monoclinic ZrO2 [P21/c], molybdenum-on-zirconium substitution (Mo(Zr)), N↑ − N↓ equivalent to 2 μB at q = 0 and 3 μB at q = -1 by r2SCAN meta-GGA (remark: such values missed their lab check) => structural relaxation energy of the q = 0 state from the atomic positions of the q = -1 state 1.19 eV, S (q = 0, from the q = -1 geometry) 28, effective phonon energy at charge 0, 0/-1 configuration coordinate 37 meV, effective phonon energy at charge -1, 0/-1 configuration coordinate 29 meV
wurtzite AlN with Mg on 16.7% of the cation sites and Ta on 8.33% of the cation sites, stress-free, one quasi-random Al36Mg8Ta4N48 cell, single domain by r2SCAN+rVV10 (remark: this method missed its lab check) => piezoelectric strain constant d33 9.0 pm/V, piezoelectric strain constant d31 -3.4 pm/V, piezoelectric strain constant d15 -2.7 pm/V, film piezoelectric modulus d33,f under substrate clamping, along c 6.38 pm/V
substitutional W on the Nb site in amorphous Ni60Nb40, sample mean, one value per site by PBEsol on r2SCAN geometries (remark: not checked against measurements; a learned potential made the glass; only 2 sites gave a value; sites were chosen for an easy hop of the host's atom) => Eb(solute–V_Nb), neighbouring pair, positive for attraction -0.13 eV, vacancy-mediated migration barrier into an adjacent Nb vacancy 1.29 eV
Co substituting for Al at the Σ3 (111)[1-10] symmetric tilt grain boundary in RhAl with the CsCl structure, one solute per 0.61 nm² of GB, occupying the Al site that is most compressed by r2SCAN meta-GGA (remark: not checked against measurements) => E_seg relative to a substitutional site in bulk RhAl (negative if bound) 0.12 eV
one Ge atom filling a monovacancy 2.5 Å beneath the Cu(110) surface by r2SCAN+rVV10 on rescaled rev-vdW-DF2 geometries (remark: the same calculation in rev-vdW-DF2 missed its lab check on pure metals) => substitution energy E_sub (Ge on the Cu site, elemental solid reference states) 0.06 eV, E_seg (vs. equivalent site 3.7 Å deep, negative when this site is preferred) 0.03 eV
gaseous GeH2(C2H4)⁺, doublet, cation of: (ethylene)dihydridogermanium by ωB97X-D3(BJ) => zero-point energy 1.863 eV
Y2Au2Sn [P42/mnm] by r2SCAN meta-GGA => a-axis lattice constant 7.874 Å, unit cell dimension c 7.528 Å
clean W(110), reaction [C5H4N]* + Ru(tmm)(CO)3 → [C5H4N]Ru(tmm)(CO)2* + CO (Ru(tmm)(CO)3 = tricarbonyl(trimethylenemethane)ruthenium) at a full inhibitor layer of pyridine (bound by pyridine → C5H4N* + ½ H2; 4.7 per nm²), less one molecule per cell,, in-plane cell area 1.48 nm² by optB88-vdW//r2SCAN+rVV10 (remark: not checked against measurements; a structure isn't fully relaxed; from a constrained structure, not a true saddle; the true top may be higher) => apparent barrier (transition state vs. separated reactants) 0.65 eV, ETS − EIS, with the adsorbed state as initial state (IS) 1.41 eV
corundum (Al2O3), oxygen-carbon pair (O(i)–C(Al)), charge 0, spin 1/2, about C1 symmetry, nucleus: O with 1 C at 1.32 Å and 2 Al at 1.93 to 1.98 Å, 3.45 Å from the atom with the most spin by HSE06 hybrid DFT (remark: this charge is never the stable one) => isotropic part of the ¹⁷O hyperfine tensor -6.31 MHz, ¹⁷O dipolar hyperfine coupling T (A∥ = a_iso + 2T) -6.30 MHz, ∫(ρ↑ − ρ↓) dV over the atom's Voronoi cell 0.031 electrons, PAW-sphere s spin population of the atom 0.001 electrons, atomic p spin population ρp (PAW sphere) 0.026 electrons
anatase TiO2 with 1 Ga for Ti and 1 P for Ti in 16 formula units, lowest arrangement found, stress-free, space group P1 by HSE06 on r2SCAN+rVV10 geometries (remark: not checked against measurements) => theoretical bandgap 3.66 eV
electron-impact cracking of SiCl3(NH2) gas to SiCl3⁺ + NH2 + 2e⁻ by ωB97M-V//ωB97X-D3(BJ) (remark: not checked against measurements) => thermodynamic threshold energy at 0 K 12.49 eV
conversion of IrO(Me-amd) adsorbed on Ir(111) into surface-bound Ir(Me-amd) and one oxygen adatom, Me-amd: N,N'-dimethylacetamidinate by harmonic transition-state theory on RPBE//rev-vdW-DF2 (remark: the barrier may be far too high, as the path may not begin at the reactant's lowest pose) => log10 kf(200 °C) in s⁻¹ 7.9, log10 kf(300 °C) in s⁻¹ 9.0, log10 kf(400 °C) in s⁻¹ 9.8, log10 kb (s⁻¹ per site, unit coverages) at 300 °C 6.0
amorphous Ga-Zn oxide (Ga:Zn = 1:1), O atom (bonded to 1 Ga and 2 Zn at 1.80 to 1.93 Å), defect-free, quenched sample 2 by r2SCAN with semicore states (remark: such values missed their lab check; a learned potential made the glass) => ¹⁷O QCC (C_Q) 5.35 MHz
InGaZnO4 [P2/m], hydrogen-vacancy pair (H(i)–V(Ga)), ordered cations, spin moment of 0 μB in the 0 charge state and 1 μB in the -1 charge state, with the 0 state in a metastable geometry by r2SCAN meta-GGA (remark: one charge is never the lowest (negative U); a lower electronic state was found; such values missed their lab check) => luminescence band width at 0 K for capture of an electron by the defect with charge 0 0.34 eV
hydroxylated m-HfO2(-111) slab with 2.3 singly coordinated and 2.3 bridge-bonded OH groups per nm² of surface, surface Hf atom (bonded to 6 O, and to O of the adsorbate; 1.6 Å below the adsorbate-free surface's top heavy atom; one of 2 alike) beside intact adsorbed SiPh(OMe)3, θ = 0.76 nm⁻² by PBEsol ΔSCF on r2SCAN+rVV10 geometries (remark: its lab check passed, but had no case like this; less sure for a transition metal in a compound) => binding energy offset of the hafnium 4f7/2 photoemission peak from the substrate's own peak 0.11 eV
Si–N bond cleavage by F⁻ in the silicon nitride cluster model Si(NHSiH3)(OH)2-NHSiH3 in aqueous solution, extra explicit waters: 3, etchant: 1 M, mechanism: associative by PBE0-D3(BJ)/SMD//B3LYP-D4 (remark: this method missed its lab check; ωB97M-V's Si-N barriers are far below those from measured etch rates) => overall free-energy barrier ΔG‡ (25 °C, largest climb from the reactants or any earlier minimum) 64.1 kJ mol⁻¹, common logarithm of the transition-state theory (TST) rate per bond per second in 1 molar etchant at 25 °C 1.6
gaseous TiF3⁺, singlet, cation of: titanium trifluoride by ωB97X-D3(BJ) => harmonic vibrational frequency of mode 1 of 6 (ascending order) 146 1/cm, harmonic vibrational frequency of mode 2 of 6 (ascending order) 215 1/cm, harmonic vibrational frequency of mode 3 of 6 (ascending order) 220 1/cm, harmonic vibrational frequency of mode 4 of 6 (ascending order) 831 1/cm, harmonic vibrational frequency of mode 5 of 6 (ascending order) 915 1/cm, harmonic vibrational frequency of mode 6 of 6 (ascending order) 915 1/cm
CHCCHCCH* → CHCCH* + CHC* on Al-terminated RuAl(100) by optB88-vdW//rev-vdW-DF2 (remark: the same calculation in rev-vdW-DF2 missed its lab check; no saddle was found on the path) => energy barrier of the proposed pathway from the adsorbed reactant 1.73 eV
N substituting for S in free-standing monolayer GaS by HSE06 hybrid DFT (remark: not checked against measurements) => formation energy for q = 0, chemical potentials from N2 gas and α-S 2.63 eV
electron-impact cracking of Sn(SiCl3)Cl3 gas to SnCl3⁺ + SiCl3 + 2e⁻ by B2GP-PLYP-D3(BJ)//ωB97X-D3(BJ) (remark: not checked against measurements) => thermodynamic threshold energy at 0 K 11.34 eV
Cd_Al at the 180° domain wall parallel to (10-10) in hexagonal wurtzite AlN, zigzag inversion domain boundary (IDB*), charge state q = -1, one defect per 93 Å² of wall by r2SCAN+rVV10 (remark: not checked against measurements; uncorrected for its images' field, which can attract the wall) => defect–domain-wall binding energy (positive = attractive) 0.049 eV, energy difference between the two domains (absolute value) 0.000 eV
isolated neutral Te–Pt diatomic system, lowest-energy electronic state found by scalar-relativistic r2SCAN => ε_HOMO(R = 0.4 Å) -3.24 eV, ε_HOMO(R = 0.45 Å) -6.25 eV, ε_HOMO(R = 0.5 Å) -6.99 eV, ε_HOMO(R = 0.6 Å) -2.63 eV, ε_HOMO(R = 0.7 Å) -3.96 eV, ε_HOMO(R = 0.8 Å) -4.91 eV
Cl_O in the TiN(001)–m-ZrO2(010)–TiN(001) capacitor stack with 5.5 surplus O per nm², 10.4 angstrom from the electrode's outer atomic plane at interface no. 1, inside monoclinic ZrO2, bonding partners 3 Zr, 9.2×10¹³ per square centimetre by LAK (remark: one site in one model) => charge state adopted at the electrode's Fermi energy 1 e, number of electrons transferred from the defect to the electrode (Bader) 0.39, net atomic charge of Cl from Bader analysis -0.71 e
ScAgSn [P-62m], r2SCAN structure by LAK => G/A (ballistic) across (0001) 0.145 ×10¹⁵ S/m², G/A (ballistic) across (10-10) 0.0907 ×10¹⁵ S/m², G/A (ballistic) across (11-20) 0.0885 ×10¹⁵ S/m², G/A (ballistic) across (10-11) 0.134 ×10¹⁵ S/m²
Mo(NMe2)4 adsorbed on bare α-MoO3(010), 0.77 intact molecules per nm² by r2SCAN+rVV10 (remark: electrons probably enter the slab's conduction band, so it's sensitive to the cell and method) => non-local van der Waals contribution to the adsorption energy -0.80 eV
dissociation of adsorbed MoO2Cl2 into MoOCl2* and O* on Si-terminated t-MoSi2(112) (tetragonal) by optB88-vdW//rev-vdW-DF2 (remark: the same calculation in rev-vdW-DF2 missed its lab check) => intrinsic activation energy of the surface step, from the adsorbed reactant 0.47 eV, transition-state energy relative to the gas-phase reactant -2.55 eV
amorphous SiO2 with 4.1 OH per nm², carrying the product of O-H* + Mo(PhEt)2 → O-Mo(PhEt)(PhEt·H)*, reaction Mo(PhEt)(PhEt·H)* + H2 → Mo(PhEt·H)(H2)* + PhEt (with the co-reactant's H-H bond parted), 1.45 nm² cell, gas at 10 Pa by transition-state theory on HSE06-D3(BJ)//r2SCAN+rVV10 (remark: not checked against measurements; a lower path may exist; one patch of a glass that a learned potential made; the precursor's own reaction is doubtful; the slab has a lower form; with estimated vibrations) => common logarithm of the forward reaction rate coefficient (per second, from the adsorbed state) at 250 °C 0.2
half-Heusler MgPtSb, J ⟂ [10-1] within the (111) surface plane, single crystal, Fuchs-Sondheimer-type diffuse surfaces with p = 0 by r2SCAN + a Boltzmann size-effect model (remark: not checked against measurements; its bulk resistivity comes from a calculation that missed its lab check) => electrical resistivity as a 5 nm thin film at 295 K 24.2 μΩ-cm, electrical resistivity as a 10 nm thin film at 295 K 17.7 μΩ-cm, electrical resistivity as a 20 nm thin film at 295 K 14.4 μΩ-cm
(20-23)[1-210] symmetric tilt grain boundary in hcp Zr by RPBE (remark: the same calculation in r2SCAN missed its lab check; may depend on the cell's size) => grain boundary energy per unit area 0.526 J/m²
amorphous In-Ga-Zn oxide (In:Ga:Zn = 3:2:1), O atom (bonded to 3 In and 1 Zn at 2.01 to 2.23 Å), defect-free, quenched sample 2 by HSE06 on r2SCAN geometries (remark: such values missed their lab check; a learned potential made the glass) => ¹⁷O QCC (C_Q) 4.13 MHz
ligand redistribution MoO2I2(g) + Al(CH3)2Cl(g) → MoO2ClI(g) + Al(CH3)2I(g) by collision-limit rate theory on ωB97M-V//ωB97X-D3(BJ) (remark: not checked against measurements; no saddle was found, and the real rate may be far lower) => upper bound on log10(reaction probability per collision) at 100 °C (high-pressure limit) -1.5, upper bound on log10(reaction probability per collision) at 200 °C (high-pressure limit) -1.1, upper bound on log10(reaction probability per collision) at 300 °C (high-pressure limit) -0.9, upper bound on log10(reaction probability per collision) at 400 °C (high-pressure limit) -0.7
fourth transition state in the aqueous cleavage of the Si-O bond of Si(OH)F2-OSi(OH)3 (a cluster model of SiO2) by water (helped by H3PO4), 3 further explicit waters, etchant at 1 mol/L, associative path; at this point: Si-O breaks by ωB97M-V/SMD//B3LYP-D4 => Wiberg bond order between the central Si and the leaving O 0.21, intrinsic atomic orbital (IAO) charge on the Si center 2.02 e, charge of the departing O atom in the intrinsic atomic orbital basis -0.88 e